crystal & space group & case & method & result \\
\hline
CaCu₂O₂ & #141 & p-type conduction & HSE06 + spin-orbit coupling & maximum power factor divided by relaxation time at 300 K 14 ×10¹⁰ W/(m K² s); maximum power factor divided by relaxation time at 600 K 22 ×10¹⁰ W/(m K² s); maximum power factor divided by relaxation time at 900 K 21 ×10¹⁰ W/(m K² s) \\
Ag₂TiSiO₅ & #129 & - & r2SCAN & average phonon frequency of the Ag atoms 67 cm-1; average phonon frequency of the Ti atoms 338 cm-1; average phonon frequency of the Si atoms 569 cm-1; average phonon frequency of the O atoms 451 cm-1 \\
Cu₂CrSe₄ & #121 & - & r²SCAN+rVV10 & constant-volume specific heat capacity at 298 K 0.326 J g⁻¹ K⁻¹ \\
Sm₂ZrS₅ & #62 & at 600 kelvin & r2SCAN & cubic force at classical thermal amplitudes (% of harmonic) 22; 100 × τ_4ph⁻¹/τ_total⁻¹ for heat-carrying modes 6; percent of lattice heat conduction due to interband phonon tunneling 21 \\